Computed values

Calculations on Pd6ScO8 in Fm-3m with r2SCAN meta-GGA yield an average Bader charge of Pd of 0.96 e, an average Bader charge of Sc of 2.17 e and an average Bader charge of O of -0.99 e.
Calculations on intermetallic Y3Au4In7 in C2/m with r2SCAN meta-GGA yield an average Bader charge of Y of 1.72 e, an average Bader charge of Au of -1.43 e and an average Bader charge of In of 0.08 e.
With r2SCAN+rVV10, we obtain for Tl6At5Br in C2/m an average Bader charge of Tl of 0.54 e, an average Bader charge of At of -0.52 e and an average Bader charge of Br of -0.68 e.
Calculations on intermetallic MgNi4Bi in F-43m with r2SCAN meta-GGA yield an average Bader charge of Mg of 1.62 e, an average Bader charge of Ni of -0.42 e and an average Bader charge of Bi of 0.07 e.
With r2SCAN meta-GGA, we obtain for OsSi2 in Cmce an average Bader charge of Os of -1.51 e and an average Bader charge of Si of 0.76 e.
With r2SCAN meta-GGA, we obtain for intermetallic La2IrSn in P2_1/m an average Bader charge of La of 1.38 e, an average Bader charge of Ir of -1.79 e and an average Bader charge of Sn of -0.96 e.
With r2SCAN meta-GGA, we obtain for intermetallic ScAuGa5 in P4/mmm an average Bader charge of Sc of 1.44 e, an average Bader charge of Au of -1.15 e and an average Bader charge of Ga of -0.06 e.
With r2SCAN meta-GGA, we obtain for lanthanum iridium bismuth antimonide (La2Ir4BiSb3) in P-4m2 an average Bader charge of La of 1.63 e, an average Bader charge of Ir of -1.13 e, an average Bader charge of Bi of 0.38 e and an average Bader charge of Sb of 0.30 e.
With r2SCAN meta-GGA, we obtain for Ag2MoTe4O12 in C2/c an average Bader charge of Ag of 0.73 e, an average Bader charge of Mo of 2.82 e, an average Bader charge of Te of 2.41 e and an average Bader charge of O of -1.16 e.
With r2SCAN+rVV10, we obtain for C4H2Ag2O4 in P2_1/c an average Bader charge of Ag of 0.69 e, an average Bader charge of H of 0.12 e, an average Bader charge of C of 0.82 e and an average Bader charge of O of -1.23 e.
With r2SCAN meta-GGA, we obtain for intermetallic Y5NiPb3 in P6_3/mcm an average Bader charge of Y of 1.54 e, an average Bader charge of Ni of -1.66 e and an average Bader charge of Pb of -2.00 e.
With r2SCAN+rVV10, we obtain for Ba6Sb3P in P21/c an average Bader charge of Ba of 1.28 e, an average Bader charge of Sb of -1.91 e and an average Bader charge of P of -1.94 e.
Calculations on intermetallic V2MoIn in P4/mmm with r2SCAN meta-GGA yield an average Bader charge of V of 0.59 e, an average Bader charge of Mo of -0.62 e and an average Bader charge of In of -0.57 e.
With r2SCAN meta-GGA, we obtain for intermetallic CaMgAuIn in Cmc2_1 an average Bader charge of Ca of 1.37 e, an average Bader charge of Mg of 1.40 e, an average Bader charge of Au of -2.10 e and an average Bader charge of In of -0.67 e.
Calculations on barium iridium palladium antimonide (Ba2Ir3PdSb4) in P-4m2 with r2SCAN meta-GGA yield an average Bader charge of Ba of 1.28 e, an average Bader charge of Ir of -1.05 e, an average Bader charge of Pd of -0.45 e and an average Bader charge of Sb of 0.26 e.
Calculations on Zr3Zn4Se in I4/mcm with r2SCAN meta-GGA yield an average Bader charge of Zr of 1.42 e, an average Bader charge of Zn of -0.71 e and an average Bader charge of Se of -1.41 e.
With r2SCAN meta-GGA, we obtain for Zr2RuPtSb2 in I-42d an average Bader charge of Zr of 1.66 e, an average Bader charge of Ru of -1.27 e, an average Bader charge of Pt of -1.61 e and an average Bader charge of Sb of -0.21 e.
With r2SCAN+rVV10, we obtain for strontium indium gallium telluride (Sr2InGaTe5) in Cmc2_1 an average Bader charge of Sr of 1.49 e, an average Bader charge of In of 0.90 e, an average Bader charge of Ga of 0.68 e and an average Bader charge of Te of -0.91 e.
With r2SCAN meta-GGA, we obtain for Y3RuIr2 in P-3m1 an average Bader charge of Y of 1.64 e, an average Bader charge of Ru of -1.24 e and an average Bader charge of Ir of -1.83 e.
With r2SCAN meta-GGA, we obtain for mu-Nb6Fe7 in R-3m an average Bader charge of Nb of 0.57 e and an average Bader charge of Fe of -0.49 e.
Calculations on intermetallic Ni3Ru2Pt4 in C2/m with r2SCAN meta-GGA yield an average Bader charge of Ni of 0.31 e, an average Bader charge of Ru of 0.33 e and an average Bader charge of Pt of -0.39 e.
Calculations on Th4CmO10 in I4/mmm with r2SCAN meta-GGA yield an average Bader charge of Th of 2.77 e, a ⟨q_Bader⟩(Cm) of 2.35 e and an average Bader charge of O of -1.34 e.
Calculations on Hf6MnBi2 in P-62m with r2SCAN meta-GGA yield an average Bader charge of Hf of 0.88 e, an average Bader charge of Mn of -1.90 e and an average Bader charge of Bi of -1.68 e.
With r2SCAN meta-GGA, we obtain for intermetallic Zr8NbBi2 in C2/m an average Bader charge of Zr of 0.41 e, an average Bader charge of Nb of -0.63 e and an average Bader charge of Bi of -1.34 e.